{"formula": "LiPaPt6", "sg": "#123", "xc": "r2SCAN meta-GGA", "ΔEf [eV atom⁻¹]": -0.81}
{"formula": "Ba2Au3Zn4Ga", "sg": "#115", "xc": "r2SCAN meta-GGA", "magnitude of CQ(Ga) [MHz]": 22.9, "highest-frequency Ga NQR line [MHz]": 11.5}
{"formula": "TiW5", "sg": "#65", "xc": "r2SCAN meta-GGA", "Fermi-level density of states g(EF) in the presence of SOC [per eV per atom]": 0.49, "E_coh with spin-orbit coupling [eV atom⁻¹]": 7.17}
{"formula": "CoAsS", "sg": "#31", "xc": "r2SCAN meta-GGA", "electron occupation of the 3p subshell per sulfur atom": 4.5, "DOS-weighted average of E − E_VBM over occupied S 3p states [eV]": -4.91}
{"formula": "V6ZnGa", "sg": "Amm2", "xc": "r2SCAN meta-GGA", "second-order elastic constant C11 [GPa]": 301, "second-order elastic constant C12 [GPa]": 122, "second-order elastic constant C13 [GPa]": 70.2, "second-order elastic constant C22 [GPa]": 219, "second-order elastic constant C23 [GPa]": 95.7, "second-order elastic constant C33 [GPa]": 276}
{"formula": "NiRh4Ir7", "sg": "#2", "xc": "r2SCAN meta-GGA", "mean net atomic charge of Ni from Bader analysis [e]": 0.41, "mean net atomic charge of Rh from Bader analysis [e]": 0.07, "mean net atomic charge of Ir from Bader analysis [e]": -0.10}
{"formula": "SrGaTeO5", "sg": "C2/c", "xc": "r2SCAN meta-GGA", "Bader volume averaged over Sr sites [Å3]": 17.1, "Bader volume averaged over Ga sites [Å3]": 9.3, "Bader volume averaged over Te sites [Å3]": 10.8, "Bader volume averaged over O sites [Å3]": 15.2}
{"formula": "NiPdAu", "sg": "#63", "xc": "r2SCAN meta-GGA", "NN Ni–Ni separation [angstrom]": 2.39, "Ni–Pd nearest-neighbor distance [angstrom]": 2.59, "NN Au–Au separation [angstrom]": 2.76}
{"formula": "BaZrZnAs3", "sg": "P21/m", "xc": "r²SCAN+rVV10", "ωp [eV]": 2.61, "vF,rms [×10⁵ m/s]": 3.89, "product of electrical resistivity ρ and carrier mean free path λ [×10⁻¹⁶ Ω m²]": 30.6, "plasma frequency along the direction where it is lowest [eV]": 1.40, "max. plasma freq. [eV]": 3.11, "ρ × λ (best axis) [×10⁻¹⁶ Ω m²]": 20.0}
{"formula": "Th2Ni2Te", "sg": "#12", "xc": "r2SCAN meta-GGA", "ΔEf [eV atom⁻¹]": -0.81}
{"formula": "La2Ge2Si", "sg": "#12", "xc": "HSE06 hybrid DFT", "calculated Eg [eV]": 0.00}
{"formula": "Ca4Au5Sn3", "sg": "#8", "xc": "r2SCAN meta-GGA", "ΔEf [eV atom⁻¹]": -0.78}
{"formula": "Sc3Cu3GeSi2", "sg": "#189", "xc": "r2SCAN meta-GGA", "ρλ along the worst axis [×10⁻¹⁶ Ω m²]": 66.0}
{"formula": "Sr3Mg2Zn4", "sg": "#12", "xc": "r2SCAN meta-GGA", "small-sphere absorption in water over the 400–700 nm range [μm²/μm³]": 33, "small-sphere absorption in water over the 700–1350 nm range [μm²/μm³]": 4.5}
{"formula": "LaAl3", "sg": "#194", "xc": "r2SCAN meta-GGA", "Bader volume averaged over La sites [Å3]": 23.7, "Bader volume averaged over Al sites [Å3]": 20.2}
{"formula": "Ca2Sb2O5", "sg": "#62", "xc": "r2SCAN meta-GGA", "Bader volume averaged over Ca sites [Å3]": 12.4, "Bader volume averaged over Sb sites [Å3]": 20.7, "Bader volume averaged over O sites [Å3]": 16.2}